Simulation summary

Formula & Symmetry & Case & Method & Result & measured \\
\hline
D022-type trinickel aluminide & - & - & r2SCAN & density of states within about 0.2 eV of the Fermi energy 1.287 states/eV per atom; avg. Fermi velocity v$_F$ 1.806 10⁵ m/s; G$_{Hill}$ 72.37 GPa; polycrystalline Young's modulus (Hill) 193.9 GPa; relative energy E$_{rel}$ (reference: Pm-3m structure) 55.90 meV atom⁻¹; polycrystalline Poisson's ratio ν (Hill average) 0.340 & Ni3Al (L1_2, Pm-3m): shear modulus = 77.8 GPa; Ni3Al (Pm-3m): Young's modulus = 203.1 GPa (polycrystal, 298 K); Ni3Al (γ', Pm-3m): Poisson's ratio = 0.308 (polycrystalline average) \\
tetragonal SrSb$_4$O$_6$Br$_2$ & I4/mmm & biaxially strained by +1.5% in the (001) plane & HSE06+D3 & lattice parameter a 3.837 Å; lattice constant c 31.84 Å; ρ 5.885 g/cc; mean distance to the closest neighbouring atom 2.337 Å; smallest first-neighbour distance of bromine 3.105 Å; distance from bromine to the furthest atom in its first coordination sphere 4.076 Å & - \\